crystal	space group	functional	remark	result
monoclinic Ti6VMn2	C2/m	r2SCAN meta-GGA	-	ρ × λ (worst axis) 50.3 ×10⁻¹⁶ Ω m²
triclinic C20H14I2N4O2	P-1	r2SCAN+rVV10	-	principal EFG component V_zz at the O site -14.0 ×10²¹ V/m²; EFG asymmetry parameter η at the O site 0.36; O NQCC (absolute value) 8.67 MHz; highest-frequency O NQR line 2.54 MHz; principal EFG component V_zz at the I site 135 ×10²¹ V/m²; EFG asymmetry parameter η at the I site 0.01
KScBr4	C2/c	r2SCAN+rVV10	-	energy separation ΔE to the next valence band 0.01 eV
Ca2MnPd3Sb4	P-4m2	r2SCAN meta-GGA	-	D(E_F) 0.38 per eV per atom
TiFeGe2	P4/nmm	r2SCAN meta-GGA	-	principal EFG component V_zz at the Ti site -1.24 ×10²¹ V/m²; EFG asymmetry parameter η at the Ti site 0.00; Ti NQCC (absolute value) 7.43 MHz; highest-frequency Ti NQR line 1.59 MHz; principal EFG component V_zz at the Fe site 3.60 ×10²¹ V/m²; EFG asymmetry parameter η at the Fe site 0.00
Bi3W2SbO12	P1	r2SCAN meta-GGA	-	elastic constant C44 50.6 GPa; elastic constant C55 68.5 GPa; elastic constant C66 37.6 GPa; elastic constant C14 -10.2 GPa; elastic constant C15 -2.4 GPa; elastic constant C16 1.6 GPa
cubic Ba2DySbO6	Fm-3m	r2SCAN meta-GGA	-	average Bader charge of Ba 1.59 e; average Bader charge of Dy 2.17 e; average Bader charge of Sb 3.05 e; average Bader charge of O -1.40 e
monoclinic K2CN4O5	P21/c	r2SCAN meta-GGA	-	d_NN(C–O) 1.23 Å; d_NN(N–O) 1.25 Å; NN N–N separation 1.31 Å; d_NN(K–O) 2.67 Å
AgSnSiSe4	I-4	r2SCAN+rVV10	-	calculated band gap in the presence of spin-orbit coupling 0.00 eV
orthorhombic Sc3Mg2Ni2	Cmmm	r2SCAN meta-GGA	metallic, and in good metals electrons carry most of the heat	Pugh ratio (K/G) 2.16; speed of sound (longitudinal) 5.34 km s⁻¹; transverse elastic wave velocity v_t 2.86 km s⁻¹; average speed of sound 3.19 km s⁻¹; Debye temperature θ_D 353 K; theoretical minimum κ_L 0.85 W m⁻¹ K⁻¹
orthorhombic Ba2FeO4	Pnma	r2SCAN+U	-	mean Ba Bader volume 23.7 Å³; mean Fe Bader volume 8.7 Å³; mean O Bader volume 15.4 Å³
orthorhombic NiAuSn2	Pmmn	r2SCAN meta-GGA	-	tin 5p occupation number per atom 2.7; occupied Sn 5p band center relative to the Fermi level -3.55 eV